First-principles data

1. MgSnAsP (space group I2_12_12_1): r2SCAN+rVV10 and r2SCAN effective e_33 along the optimum direction 0.12 C/m², maximum longitudinal piezoelectric strain coefficient 1.7 pC/N, largest shear piezoelectric modulus d 3.0 pC/N, absolute hydrostatic piezoelectric constant d_h 0.0 pC/N, largest longitudinal open-circuit electric field per unit uniaxial stress 16.9 mV m/N, highest thickness coupling coefficient k_t² 0.1 %
2. BiAlTeCl4 (space group I-4): r2SCAN+rVV10 and r2SCAN effective e_33 along the optimum direction 0.04 C/m², maximum longitudinal piezoelectric strain coefficient 1.9 pC/N, absolute hydrostatic piezoelectric constant d_h 0.0 pC/N, largest longitudinal open-circuit electric field per unit uniaxial stress 23.6 mV m/N, highest thickness coupling coefficient k_t² 0.1 %, peak electromechanical coupling k² of the shear thickness mode 0.4 %
3. α-quartz SiO2 (space group P3_221): r²SCAN effective e_33 along the optimum direction 0.17 C/m², maximum longitudinal piezoelectric strain coefficient 2.4 pC/N, largest shear piezoelectric modulus d 4.8 pC/N, absolute hydrostatic piezoelectric constant d_h 0.0 pC/N, largest longitudinal open-circuit electric field per unit uniaxial stress 59.5 mV m/N, highest thickness coupling coefficient k_t² 0.9 %
4. Ba5Ga4Se10 (space group Fmm2): r2SCAN+rVV10 and r2SCAN effective e_33 along the optimum direction 0.59 C/m², maximum longitudinal piezoelectric strain coefficient 13.2 pC/N, largest shear piezoelectric modulus d 13.0 pC/N, absolute hydrostatic piezoelectric constant d_h 9.0 pC/N, largest longitudinal open-circuit electric field per unit uniaxial stress 105 mV m/N, highest thickness coupling coefficient k_t² 5.4 %
5. Mg2InSbN4 (space group Pmn2_1): r²SCAN effective e_33 along the optimum direction 1.24 C/m², maximum longitudinal piezoelectric strain coefficient 8.4 pC/N, largest shear piezoelectric modulus d 11.2 pC/N, absolute hydrostatic piezoelectric constant d_h 0.8 pC/N, largest longitudinal open-circuit electric field per unit uniaxial stress 78.8 mV m/N, highest thickness coupling coefficient k_t² 7.1 %
6. CaMg2CrN4 (space group Pmn2_1): r²SCAN effective e_33 along the optimum direction 0.94 C/m², maximum longitudinal piezoelectric strain coefficient 11.2 pC/N, largest shear piezoelectric modulus d 17.4 pC/N, absolute hydrostatic piezoelectric constant d_h 2.0 pC/N, largest longitudinal open-circuit electric field per unit uniaxial stress 84.1 mV m/N, highest thickness coupling coefficient k_t² 4.3 %
7. Hf2Pt2AlBi (space group I-42d): r²SCAN effective e_33 along the optimum direction 0.04 C/m², maximum longitudinal piezoelectric strain coefficient 0.3 pC/N, largest shear piezoelectric modulus d 1.0 pC/N, absolute hydrostatic piezoelectric constant d_h 0.0 pC/N, largest longitudinal open-circuit electric field per unit uniaxial stress 1.6 mV m/N, highest thickness coupling coefficient k_t² 0.0 %
8. ordered Zr0.5Ti0.5O2 (space group P1): r²SCAN effective e_33 along the optimum direction 1.00 C/m², maximum longitudinal piezoelectric strain coefficient 5.1 pC/N, largest shear piezoelectric modulus d 12.8 pC/N, absolute hydrostatic piezoelectric constant d_h 3.2 pC/N, largest longitudinal open-circuit electric field per unit uniaxial stress 19.7 mV m/N, highest thickness coupling coefficient k_t² 1.1 %
9. zinc-blende MgTe: r2SCAN+rVV10 and r2SCAN effective e_33 along the optimum direction 0.17 C/m², maximum longitudinal piezoelectric strain coefficient 4.5 pC/N, largest shear piezoelectric modulus d 7.8 pC/N, absolute hydrostatic piezoelectric constant d_h 0.0 pC/N, largest longitudinal open-circuit electric field per unit uniaxial stress 69.3 mV m/N, highest thickness coupling coefficient k_t² 0.7 %
10. orthorhombic FeGaO3 (space group Pna21): r2SCAN+U and HSE06 effective e_33 along the optimum direction 0.63 C/m², maximum longitudinal piezoelectric strain coefficient 4.0 pC/N, largest shear piezoelectric modulus d 6.2 pC/N, absolute hydrostatic piezoelectric constant d_h 0.6 pC/N, largest longitudinal open-circuit electric field per unit uniaxial stress 26.2 mV m/N, highest thickness coupling coefficient k_t² 1.0 %
11. doubly ordered perovskite NaYNiWO6: r2SCAN+U and HSE06 effective e_33 along the optimum direction 0.67 C/m², maximum longitudinal piezoelectric strain coefficient 3.2 pC/N, largest shear piezoelectric modulus d 6.8 pC/N, absolute hydrostatic piezoelectric constant d_h 3.1 pC/N, largest longitudinal open-circuit electric field per unit uniaxial stress 23.5 mV m/N, highest thickness coupling coefficient k_t² 1.3 %
12. GaAsO4 (space group C222_1): r²SCAN effective e_33 along the optimum direction 0.17 C/m², maximum longitudinal piezoelectric strain coefficient 2.4 pC/N, largest shear piezoelectric modulus d 5.7 pC/N, absolute hydrostatic piezoelectric constant d_h 0.0 pC/N, largest longitudinal open-circuit electric field per unit uniaxial stress 50.5 mV m/N, highest thickness coupling coefficient k_t² 1.2 %
13. YScO3 (space group P6_3cm): r²SCAN effective e_33 along the optimum direction 0.38 C/m², maximum longitudinal piezoelectric strain coefficient 1.5 pC/N, largest shear piezoelectric modulus d 1.3 pC/N, absolute hydrostatic piezoelectric constant d_h 1.1 pC/N, largest longitudinal open-circuit electric field per unit uniaxial stress 8.7 mV m/N, highest thickness coupling coefficient k_t² 0.3 %
14. hexagonal CoO: r2SCAN+U and HSE06 effective e_33 along the optimum direction 0.77 C/m², maximum longitudinal piezoelectric strain coefficient 7.7 pC/N, largest shear piezoelectric modulus d 10.9 pC/N, absolute hydrostatic piezoelectric constant d_h 0.0 pC/N, largest longitudinal open-circuit electric field per unit uniaxial stress 95.6 mV m/N, highest thickness coupling coefficient k_t² 3.7 %
15. ZnS (space group P3m1): r²SCAN effective e_33 along the optimum direction 0.16 C/m², maximum longitudinal piezoelectric strain coefficient 1.6 pC/N, largest shear piezoelectric modulus d 2.7 pC/N, absolute hydrostatic piezoelectric constant d_h 0.1 pC/N, largest longitudinal open-circuit electric field per unit uniaxial stress 21.2 mV m/N, highest thickness coupling coefficient k_t² 0.2 %
16. LiVO2(TeO3) (space group P212121): r²SCAN effective e_33 along the optimum direction 0.60 C/m², maximum longitudinal piezoelectric strain coefficient 9.3 pC/N, largest shear piezoelectric modulus d 24.5 pC/N, absolute hydrostatic piezoelectric constant d_h 0.0 pC/N, largest longitudinal open-circuit electric field per unit uniaxial stress 62.1 mV m/N, highest thickness coupling coefficient k_t² 2.9 %
17. changchengite (BiIrS): r²SCAN effective e_33 along the optimum direction 0.05 C/m², maximum longitudinal piezoelectric strain coefficient 0.4 pC/N, largest shear piezoelectric modulus d 0.6 pC/N, absolute hydrostatic piezoelectric constant d_h 0.0 pC/N, largest longitudinal open-circuit electric field per unit uniaxial stress 1.6 mV m/N, highest thickness coupling coefficient k_t² 0.0 %
18. chalcopyrite-type ZnGeP2: r²SCAN effective e_33 along the optimum direction 0.07 C/m², maximum longitudinal piezoelectric strain coefficient 0.5 pC/N, largest shear piezoelectric modulus d 1.4 pC/N, absolute hydrostatic piezoelectric constant d_h 0.0 pC/N, largest longitudinal open-circuit electric field per unit uniaxial stress 4.9 mV m/N, highest thickness coupling coefficient k_t² 0.0 %
19. ordered Sn0.5Ge0.5Se (space group Pmc2_1): r2SCAN+rVV10 and r2SCAN effective e_33 along the optimum direction 0.85 C/m², maximum longitudinal piezoelectric strain coefficient 14.3 pC/N, largest shear piezoelectric modulus d 9.7 pC/N, absolute hydrostatic piezoelectric constant d_h 19.1 pC/N, largest longitudinal open-circuit electric field per unit uniaxial stress 52.4 mV m/N, highest thickness coupling coefficient k_t² 4.8 %
20. KP (space group P2_12_12_1): r2SCAN+rVV10 and r2SCAN effective e_33 along the optimum direction 0.09 C/m², absolute hydrostatic piezoelectric constant d_h 0.0 pC/N, highest thickness coupling coefficient k_t² 0.3 %, peak electromechanical coupling k² of the shear thickness mode 2.4 %, highest e_31,f under substrate clamping 0.26 C/m², maximum energy harvesting figure of merit 0.84 GPa
21. InB4O7 (space group Pmn21): r2SCAN and HSE06 effective e_33 along the optimum direction 1.92 C/m², maximum longitudinal piezoelectric strain coefficient 9.0 pC/N, largest shear piezoelectric modulus d 19.7 pC/N, absolute hydrostatic piezoelectric constant d_h 6.0 pC/N, largest longitudinal open-circuit electric field per unit uniaxial stress 50.2 mV m/N, highest thickness coupling coefficient k_t² 7.9 %
22. Cu4HfTe4 (space group I-42m): r2SCAN+rVV10 and r2SCAN effective e_33 along the optimum direction 0.01 C/m², maximum longitudinal piezoelectric strain coefficient 0.1 pC/N, largest shear piezoelectric modulus d 0.8 pC/N, absolute hydrostatic piezoelectric constant d_h 0.0 pC/N, largest longitudinal open-circuit electric field per unit uniaxial stress 0.9 mV m/N, highest thickness coupling coefficient k_t² 0.0 %
23. BiAlO3 (space group R3m): r²SCAN effective e_33 along the optimum direction 5.20 C/m², maximum longitudinal piezoelectric strain coefficient 90.6 pC/N, largest shear piezoelectric modulus d 187 pC/N, absolute hydrostatic piezoelectric constant d_h 18.5 pC/N, largest longitudinal open-circuit electric field per unit uniaxial stress 112 mV m/N, highest thickness coupling coefficient k_t² 36.2 %
24. Y2CrVO8 (space group F222): r2SCAN+U and HSE06 effective e_33 along the optimum direction 0.24 C/m², maximum longitudinal piezoelectric strain coefficient 1.5 pC/N, largest shear piezoelectric modulus d 6.5 pC/N, absolute hydrostatic piezoelectric constant d_h 0.0 pC/N, largest longitudinal open-circuit electric field per unit uniaxial stress 13.7 mV m/N, highest thickness coupling coefficient k_t² 0.2 %